First-principles data

| crystal | system | theory | remark | vapour pressure at 25 °C expressed as log₁₀(p/Pa) | vapour pressure at 50 °C expressed as log₁₀(p/Pa) | vapour pressure at 100 °C expressed as log₁₀(p/Pa) | vapour pressure at 150 °C expressed as log₁₀(p/Pa) | T_sub at a vapor pressure of 1 Torr [K] |
|---|---|---|---|---|---|---|---|---|
| solid W(C5H5)(CF3)(CO)3 (CF3 has SMILES F[C-](F)F) | molecular crystal, space group P1, 1 formula unit per primitive cell, hypothetical packing copied from the Mo analogue | rev-vdW-DF2 | this method missed its lab check on differences between like compounds; melting and decomposition are ignored; this method overstates metal-organics' vapor pressures, on average over tenfold; this functional's sublimation energies depend on the pseudopotentials | -0.7 | 0.5 | 2.6 | 4.1 | 361 |